Calculated properties

[HSE06 hybrid DFT] KLiRhF5 in C2/c, #15: calculated band gap = 3.5 eV
[HSE06 hybrid DFT] C13H18F3NO4 in P21, #4: calculated band gap = 5.4 eV
[r2SCAN meta-GGA] Sc3O3N in P21/m: calculated band gap = 1.6 eV
[r2SCAN meta-GGA] Li2B6O9F2 in Cc, #9: calculated band gap = 6.9 eV
[HSE06 hybrid DFT] CaPu2I6 in C2/m, #12: calculated band gap = 0.8 eV
[HSE06 hybrid DFT] K3Ca2WO6 in C2/m, #12: calculated band gap = 1.8 eV
[r2SCAN meta-GGA] Y3FeAlS7 in P63, #173: calculated band gap = 0.7 eV
[HSE06 hybrid DFT] La3AmZr4O14 in R-3m, #166: calculated band gap = 3.5 eV